Computed values

When the reaction [C4H9S]* + MoO2Cl2 → Cl* + [C4H9S]MoO2Cl at a full inhibitor layer of butanethiol (bound by BuSH → C4H9S* + H*; 0.8 per nm²) on bare a-HfO<sub>2</sub> (cell footprint 1.19 nm², gas pressure set to 10 Pa) is calculated with transition-state theory on HSE06-D3(BJ)//r2SCAN+rVV10 (remark: not checked against measurements; an unconfirmed saddle; one patch of a glass that a learned potential made; with estimated vibrations), the Arrhenius activation energy of the reaction from the adsorbed state (400 °C) is 1.44 eV, the log10 of the rate constant of the reaction from the adsorbed state in s⁻¹ (400 °C) is 2.4 and the log10 of the reaction probability per collision (400 °C) is 0.0. When the reaction MoHCp(CO)3(g) + 1/2 (CH3)2NNH2(g) → Mo(s) + CpH(g) + 1/4 CH2CHCCH(g) + 1/2 CH3NCH2(g) + 3/2 CO2(g) + 1/2 HCN(g) is calculated with ωB97M-V with measured sublimation enthalpies (remark: this method missed its lab check), the reaction enthalpy at 298 K is -0.16 eV. When an In atom (neighbours O at 2.15, 2.20, 2.23, 2.24 and 2.27 Å; H at 1.93 Å; nearest metal In at 3.15 Å; 1.93 Å from the defect) at interstitial H (charge -1; as H on metal; nearest metals In at 1.9 Å, In at 2.0 Å, In at 3.6 Å, In at 3.7 Å and In at 3.7 Å) in InGaZnO<sub>4</sub> in a low-density amorphous state at 5.53 g/cm³ is calculated with HSE06 on r2SCAN geometries (remark: such values missed their lab check, which had only other elements; a learned potential made the glass; usually not the lowest form at this charge), the quadrupole coupling C_Q of ¹¹⁵In is -133 MHz and the field-gradient asymmetry η is 0.59. We ran LAK + Boltzmann transport with a constant relaxation time on Sc3P2 in Pnma (r2SCAN structure, axes b < a < c) (remark: the same calculation in r2SCAN missed its lab check on Hall coefficients for a constant mean free path; the mean Hall coefficient's sign depends on the scattering that is assumed; so anisotropic that a polycrystal's value can lie far from the mean) and found that its ordinary weak-field Hall coefficient at 295 K (negative if electron-like) (field along a) is -0.487 ×10⁻¹⁰ m³/C, its ordinary weak-field Hall coefficient at 295 K (negative if electron-like) (field along b) is 5.74 ×10⁻¹⁰ m³/C, its ordinary weak-field Hall coefficient at 295 K (negative if electron-like) (field along c) is -1.30 ×10⁻¹⁰ m³/C and its ordinary weak-field Hall coefficient at 295 K (negative if electron-like) (averaged over directions) is 1.32 ×10⁻¹⁰ m³/C. We ran CCSD(T)//ωB97X-D3(BJ) on the gas-phase dissociative ionization e⁻ + InMe(AsH3) → InMe + AsH3⁺ + 2 e⁻ (remark: not checked against measurements) and found that its thermochemical threshold energy at 0 K is 9.79 eV. We ran r2SCAN+rVV10 on rescaled r2SCAN geometries on the point defect F<sub>i</sub> in ScAl in #221 (p(HF) = p(H<sub>2</sub>) = 1 bar, assuming no compound formation) (remark: not checked against measurements; beyond the dilute limit, so only a formal value) and found that its log10 of the solubility in F atoms per host atom (100 °C) is 2.4, its log10 of the solubility in F atoms per host atom (400 °C) is -0.4 and its log10 of the solubility in F atoms per host atom (800 °C) is -1.5. When Ge:ZrO<sub>2</sub>, monoclinic P21/c, with Ge on 3.12% of cation sites and uncompensated V_O on 1.56% of O sites (zero stress, one Zr<sub>31</sub>GeO<sub>63</sub> special quasirandom structure (SQS)) is calculated with r2SCAN+rVV10, the density is 5.777 g/cm³ and the effective polar phonon frequency is 348 cm-1. We ran CCSD(T)//ωB97X-D3(BJ) on the gas-phase dissociation acnac → CH3C(O)CHC(CH3)NCH2 + H (parent molecule: the neutral radical of the 4-methylamino-3-penten-2-onato ligand) (remark: not checked against measurements) and found that its bond dissociation energy at 0 K is 1.88 eV. When the point defect F<sub>Te</sub> in rhombohedral germanium(II) telluride is calculated with HSE06 hybrid DFT (remark: spin-orbit coupling matters here, and is left out; this method missed its lab check), the transition level above valence band (+1/-1) is 0.55 eV and the transition level below conduction band (+1/-1) is 0.17 eV. When indium-doped TiO<sub>2</sub> anatase (4 In in place of titanium and 2 vacant oxygen sites in 8 formula units) (lowest-energy config. found, stress = 0, SG C2/m) is calculated with r2SCAN+rVV10 (remark: not checked against measurements; the anatase cell is partly reconstructed), the shortest lattice constant is 3.592 Å, the middle lattice constant is 4.001 Å, the longest lattice constant is 10.727 Å, the volume per formula unit is 37.34 Å³ and the largest displacement from an ideal site is 1.24 Å. We ran optB88-vdW on rev-vdW-DF2 geometries on an ordered monolayer of the thiol C4H10S (R-SH → RS* + H*, R = butyl, H* on a surface anion) on clean (001) surface of monoclinic WO<sub>3</sub> (2-molecule cell, 3.69 molecules/nm²) (remark: not checked against measurements; protons moved, so the layer isn't quite the equation's product) and found that its reaction energy per molecule (from the uncoated surface and the gas, negative if favourable) is -1.40 eV. We ran transition-state theory on ωB97M-V//PBE0-D3(BJ) on the gas-phase reaction W(NEtMe)5 → W(NHMe)(NEtMe)4 + C2H4 (remark: not checked against measurements) and found that its log10 of the high-pressure rate constant in s⁻¹ (200 °C) is -13.1, its log10 of the high-pressure rate constant in s⁻¹ (300 °C) is -8.5 and its log10 of the high-pressure rate constant in s⁻¹ (400 °C) is -5.3. When the point defect Ga<sub>Sn</sub> in rutile tin(IV) oxide in #136 is calculated with r2SCAN meta-GGA, the unpaired electrons (charge +1) is 0.0, the unpaired electrons (charge 0) is 1 and the unpaired electrons (charge -1) is 0.0. When Hf(OEt)4 adsorbed on α-cristobalite SiO2(101) with 2.4 OSiMe3 and 2.4 OH per nm² (coverage 0.61 per nm², intact) is calculated with rev-vdW-DF2//r2SCAN+rVV10 (remark: not checked against measurements; one of several forms of this termination; counts from the monomer, though the vapour can be largely dimers), the adsorption energy (negative if bound) is -0.87 eV. When the reaction AsH3(g) → AsH2* + H* (dissociative adsorption; AsH2 goes to the Ga atom and H to the P atom) at two bonded surface atoms (bare Ga and bare P) on clean GaP(110) surface (A<sub>cell</sub> = 1.25 nm²) is calculated with r2SCAN+rVV10 (remark: this method missed its lab check on barriers), the activation barrier (from the adsorbed state) is 1.08 eV, the transition-state energy (relative to the separated reactants) is 0.36 eV and the reverse barrier is 1.39 eV. We ran DFT (PBEsol) on polar orthorhombic (Pca21) Hf<sub>0.5</sub>Zr<sub>0.5</sub>O<sub>2</sub> with Y on 3.12% of the cation sites and Ta on 3.12% of the cation sites (unstressed, one Hf<sub>15</sub>Zr<sub>15</sub>YTaO<sub>64</sub> special quasi-random structure, single-domain, long axis labelled 1, positive 3 along the polarization relative to the fluorite parent phase) (remark: not checked against measurements) and found that its piezoelectric constant d33 is -2.3 pm/V, its piezoelectric constant d31 is -2.8 pm/V, its piezoelectric constant d32 is -2.3 pm/V, its piezoelectric constant d15 is -2.9 pm/V, its piezoelectric constant d24 is 8.6 pm/V and its piezoelectric constant d33,f of a clamped film (along c) is -3.95 pm/V.